DFT results

MS-B86bl run on Y2CrN (R-3m, #166), (0001) biaxial strain, ε = +1.5% finished: density of states within about 0.2 eV of the Fermi energy = 0.544 states/eV per atom, average band velocity magnitude at E_F = 2.942 10⁵ m/s, DOS spin polarization near E_F = 8.47 %, largest local spin magnetic moment μ_spin = 3.942 Bohr magnetons, E_strained − E_unstrained = 4.960 meV/atom, mean biaxial stress (tension positive) = 2.548 GPa
r2SCAN+rVV10 run on LiGeP (R3m, #160) finished: hole effective mass (harmonic mean over directions) = 0.456 mₑ
GGA-PBEsol run on ordered TiS1.75Te0.25 (R3m, #160) finished: elastic stiffness constant C44 = 30.53 GPa, Poisson's ratio ν_H in the Hill approximation = 0.276, polycrystalline P-wave velocity = 4.729 km s⁻¹, S-wave velocity of the polycrystalline material = 2.632 km s⁻¹, Debye temperature from elastic wave velocities = 324.4 K
HSE run on ordered Sc0.5In0.25Al0.25N (P4mm, #99) finished: calculated energy band gap = 1.28 eV
r2SCAN+D3(BJ)-ATM run on KGaGeSeS3 (P1, #1) finished: orientationally averaged electronic relative permittivity ε_r,∞ = 4.562, directionally averaged long-wavelength refractive index = 2.136
PET-OMat-S (machine-learned potential) run on MgRuIrGa (F-43m, #216) finished: lowest ω_opt(Γ) (< 0 if imaginary) = 112.7 cm⁻¹
HSE run on Ga2AlAs3 (P3m1, #156) finished: a-axis lattice constant = 4.008 Å, c-axis lattice parameter = 19.79 Å, calculated density = 4.717 g/cm³, mean nearest-neighbour distance = 2.458 Å, minimum first-shell distance around Al = 2.455 Å, longest Al bond length in the first coordination shell = 2.472 Å
r²SCAN run on ordered K0.5Na0.5TlI2 (P2/m, #10), under uniaxial strain of +1.5% in the [100] direction (remark: without LO-TO splitting) finished: highest phonon wavenumber at q = 0 (without LO–TO splitting) = 126 cm⁻¹